r²SCAN on HSE06 geometries gives a Ta-on-Ti substitution in rutile TiO<sub>2</sub> in P4<sub>2</sub>/mnm (charge 0, spin 1/2, about C2v symmetry, nucleus: Ti with 6 O at 1.93 to 2.00 Å, 3.56 Å from the atom with the most spin, mean of 2 alike) (remark: not checked against measurements; the defect's images may have set the spin's place) a quadrupole coupling eQVzz/h of ⁴⁷Ti of -13.5 MHz.
transition-state theory on r²SCAN+rVV10 gives one Ne atom in Al<sub>3</sub>O<sub>3</sub>N glass (at one cell's bottleneck, in a ring of 5 Al, 1 N and 4 O atoms, centred 1.61 Å from the nearest atom of the undisturbed glass, closest contact Ne to O 2.12 Å) (remark: not checked against measurements; a learned potential made the glass; uncertain by an order of magnitude or more; a real film may be far more permeable) a log10 of the permeability in mol/(m s Pa) (that cell's, dilute gas, 25 °C) of -64.4, a log10 of the permeability in mol/(m s Pa) (that cell's, dilute gas, 200 °C) of -45.7 and a log10 of the permeability in mol/(m s Pa) (that cell's, dilute gas, 400 °C) of -36.3.
DFT-r2SCAN gives He at a vacancy trap on the Al sublattice of Ni<sub>2</sub>Al<sub>3</sub> in P-3m1 (energetically preferred site on the aluminum sublattice, helium adjacent to 5 Ni and 3 Al) a shortest He-Ni distance of 2.19 Å, a shortest He-Al distance of 2.60 Å and a distance of He from the nearest ideal Al site (a vacated one) of 0.40 Å.
DFT-r2SCAN predicts that an O atom (bonded to 3 In; 2.82 Å from the defect) at an O vacancy (charge 0; the missing O was bonded to 2 In and 1 Ga; nearest metals In at 1.7 Å, Ga at 1.9 Å, In at 2.4 Å, In at 3.4 Å and In at 3.4 Å) in indium gallium oxide (amorphous, 2 In per 1 Ga) (remark: not checked against measurements; a learned potential made the glass; it may ionize in a larger cell; with the core hole its sign may differ) has an initial-state O 1s binding-energy shift (relative to its element's mean in the defect-free film) of -0.67 eV and an initial-state O 1s binding-energy shift (relative to the same atom without the defect) of -0.04 eV.
r²SCAN with semicore states predicts that an O atom (bonded to 4 In at 2.08 to 2.36 Å) in indium gallium oxide (amorphous, 3 In per 1 Ga) (non-defective cell, melt-quench realization 6) (remark: such values missed their lab check; a learned potential made the glass) has a quadrupole coupling C_Q of ¹⁷O of 1.50 MHz.
rev-vdW-DF2 predicts that the band of the O-H stretch of weakly hydrogen-bonded OH bonded to Si (the lower in wavenumber of 2 such; one mode per cell) at the reacting site before the step In-O-H* + HfCl4 → In-O-HfCl3* + HCl (earlier: InMe3 binds at O-H and loses Me as CH4, then H2O replaces the grafted group's Me with OH, releasing CH4 (twice)) on hydroxylated (101) face of α-cristobalite SiO<sub>2</sub> with 4.9 OH nm⁻² present as single silanols (computational cell 1.6 nm² in area) (remark: not checked against measurements) has an infrared intensity (per cell, field normal to the surface) of 15 km/mol.
rev-vdW-DF2 gives gaseous AlC6H16N in the saturated vapor over solid Al2(NiPr2)2H4 (molecular crystal, space group C2/c, 2 formula units per primitive cell) (remark: this method missed its lab check on differences between like compounds; melting and decomposition are ignored; this method overstates metal-organics' vapor pressures, on average over tenfold; this functional's sublimation energies depend on the pseudopotentials) a mole fraction (at the temperature where the vapor pressure is 1 Torr) of 0.0032.
DD-PBE0 on HSE06 geometries gives the vacancy-Al pair (V<sub>C</sub>–Al<sub>Si</sub>) in 3C-SiC (3C phase, 0 charge state, spin-1/2 state, near-Cs symmetry) a net spin on all the Al atoms of 0.03 electrons, a net spin on all the C atoms of 0.28 electrons and a net spin on all the Si atoms of 0.69 electrons.